Computed values

Q: What does rev-vdW-DF2 give for GaB₅N₄As₂ in P3m1, No. 156 (at p = 8 GPa)?
A: The volumetric strain is -11.23 %.

Task: estimate the PBE result for KRbAl₂Ge₂O₈ in P3, No. 143.
Answer: cell volume per atom 16 Å³ per atom

Q: What does PBE+U give for MnFe₂V₂O₈ in Cmce, No. 64?
A: The largest atomic spin magnetic moment is 4.570 Bohr magnetons.

Task: estimate the SevenNet-0 (machine-learned potential) result for YCuTi2O6 in Pmn21 (remark: without LO-TO splitting).
Answer: top zone-centre optical mode 688 cm^-1